Simulation summary

| formula | symmetry | system | theory | remark | result |
|---|---|---|---|---|---|
| Ni6BSn2 | Fm-3m | - | PET-OMat-S (machine-learned potential) | - | longitudinal acoustic velocity (polycrystalline average) 5.045 km/s; speed of sound (shear waves, polycrystal) 2.272 km/s; Debye temperature from elastic constants 331.0 K |
| CsSnH | Ama2 | +2.25% shear strain between [010] and [100] | r2SCAN+SOC | - | strain energy 0.084 meV/atom; tangential stress 0.035 GPa |
| In6PSb3As2 | C2, #5 | - | r2SCAN meta-GGA | - | crystallographic density Dx 5.485 g/cm^3; mean nearest-neighbor separation 2.670 Å; cell length a 6.303 Å; cell parameter along the b axis 18.83 Å; lattice parameter c 6.301 Å; conventional unit-cell parameter β 90.01 degrees |
| Ce2N2Se | P-3m1, #164 | - | GGA-PBEsol | without LO-TO splitting | top zone-centre optical mode 461 cm-1 |
| SrMgZnGa2 | I-4m2 | - | rev-vdW-DF2 | - | electronic density of states near the Fermi level (within about 0.2 eV) 0.430 states/eV per atom |
| Hf2TaS2Se4 | P3m1, #156 | - | r2SCAN+D3(BJ) | - | ΔHf -1.41 eV atom⁻¹ |
| Pb3Ge11 | R3m | on the lattice of Sn3Ge11 | AM05 | - | electronic density of states near the Fermi level (within about 0.4 eV) 0.112 states/eV per atom |
| Ca2SiO4 | Pbam, #55 | - | HSE06 hybrid DFT | - | computed minimum direct band gap 5.253 eV |
| KLa2NbO6 | C2/m, #12 | biaxial ε∥ = -2%, (001) plane | GGA-PBEsol | - | volume 15.1 Å3/atom |
| Ti3NbN4 | Pmm2, #25 | - | GGA-PBEsol | - | ΔHf -1.51 eV atom⁻¹ |
| CsInCdBr6 | P312, #149 | - | GGA-PBEsol | - | volume 38.4 Å3/atom |
| InGa5Sb6 | P3m1, #156 | - | DFT-LDA | - | volume 28.8 Å3/atom |
| Cs2KGaF6 | Fm-3m | - | r2SCAN meta-GGA | - | volume 18.1 Å3/atom |
| TaTi2C | P6_3/mmc, #194 | - | optB88-vdW | - | computed band gap 0.00 eV |
| CaCdAg4S4 | C2/m, #12 | - | r2SCAN meta-GGA | - | computed minimum direct band gap 0.480 eV |
| CaIn2Te4 | I4/m, #87 | - | HSE06 hybrid DFT | - | volume 37.9 Å3/atom |
| ordered CoGa0.5Al0.5 | P4/mmm, #123 | - | optB88-vdW | - | ΔHf -0.40 eV atom⁻¹ |
| Nb3VO10 | Pm, #6 | - | HSE06+D3(BJ) | - | computed band gap 3.16 eV |
| LaEuPd6Au4 | Immm | - | r2SCAN meta-GGA | - | ΔHf -0.61 eV atom⁻¹ |
| ZrSe2 | R-3m, #166 | pressurized to 1 GPa | r2SCAN+D3(BJ) | - | volumetric strain -3.047 % |
| Cs3RhF6 | R-3 | - | TASK | doubtful | average electron effective mass 2.85 mₑ |
| Sn5Pb3Si2 | Cm, #8 | in the unit cell of Sn5Ge3Si2 | optB86b-vdW | - | computed band gap 0.00 eV |
| ScAgF4 | P4/mmm, #123 | - | DD-PBE0 | - | computed minimum direct band gap 6.733 eV |
| KMgPCl6 | P312, #149 | - | DFT-LDA | - | computed band gap 3.12 eV |